DFT results

Crystal  Space group  System  experiment  Functional  Remark  Result
Ag1 Al1 S4 Zn2  I$\bar{4}$2m  -  -  a fit to the RPA's screening (on r2SCAN's bands)  -  reciprocal screening length 1.27 Å⁻¹
BaPd3Bi2  C2/m  (201) surface  -  DFT (r2SCAN)  -  specific surface energy 0.8 J/m^2
MnRh7Se36Cl24  P1  -  -  hybrid DFT (HSE06)  -  theoretical minimum direct band gap 1.14 eV
Be3 Rh4 Ti1  P4/mmm  -  -  DFT (r2SCAN)  -  rigidity modulus 104 GPa; Young's modulus 271 GPa
Ag2 Mg1 S4 Si1  Pc  -  -  DFT (r2SCAN)  -  formation enthalpy -0.8 eV/atom
Ca3 Pd6 Sn5  Pmmn  neutral calcium vacancy, μ_Ca at the Ca-rich limit  -  DFT (r2SCAN)  -  formation energy 3.0 eV
grossite CaAl$_4$O$_7$  -  -  formation enthalpy = -4025.8 kJ/mol, or -3.4771 eV/atom (298 K)  DFT (r2SCAN)  -  formation enthalpy -3.3 eV/atom
double perovskite Ba$_2$MnMoO$_6$  -  -  -  r2SCAN+U  -  D$_{calc}$ 6.28 g/cm³; E$_{hull}$ (compound itself excluded from the hull) -37 meV per atom
O6 Sc2 Te1  P321  -  -  the study of doping limits (r2SCAN, against HSE06's band edges)  -  n-type doping limit below the CBM 0.93 eV; p-type pinning level E$_{pin}$ − E$_{VBM}$ 1.78 eV
Hf1 In3 Rh4  I4/mmm  -  -  r2SCAN+rVV10  -  rigidity modulus 77 GPa; Young's modulus 202 GPa
Ge1 Hf2 N1  P6$_3$/mmc  -  -  DFT-PBEsol  -  bulk modulus B$_0$ 183 GPa
Cs2Zn3Te4  Ibam  -  -  hybrid DFT (HSE06)  -  theoretical E$_{gap}$ 2.6 eV
Ca8BiTa11O38  P2  (001) surface  -  DFT (r2SCAN)  may be polar  specific surface energy 1.1 J/m^2
Li1 S3 Sr1 Y1  Pnma  -  -  DFT (r2SCAN)  -  volume per atom 22 A^3/atom
Ge1 Pt1 Se1  Pca2$_1$  -  -  r2SCAN, with the LDA for the positron  -  perfect-crystal positron annihilation lifetime 168 ps
Nb5 V2  I4/mmm  -  -  DFT-PBEsol  -  D$_{calc}$ 8.27 g/cm³; E$_{hull}$ (compound itself excluded from the hull) 69 meV per atom; N(E$_F$) 1.54 per eV per atom